formula, space group, system, functional, remark, ionization potential [eV]
(11-20) SrMgSeTe surface, R3m, slab thickness = 4.3 Å, HSE06, -, 5.3
(110) Sn7S2Se5 surface, C2/m, slab thickness = 8.1 Å, HSE06@PBE, -, 5.0
(001) silver diphosphide surface, P21/c, slab thickness = 14.5 Å, PBE+D3, -, 5.3
BiSb3O4Br4, -, freestanding sheet, PBEsol, doubtful, 6.5
scandium sesquitelluride, R-3m, "freestanding sheet, thickness of 3 layers", PBE+D3(BJ), -, 5.1
LN, -, "(10-11) slab, thickness ≈ 9 Å, S substituted for the outermost O", LDA, -, 7.2
ordered MoSe0.75S0.25Te, -, freestanding sheet, PBEsol, doubtful, 5.7
CaBiS2F, P4/nmm, "freestanding sheet, thickness of 2 layers", PBE+D3(BJ), -, 4.9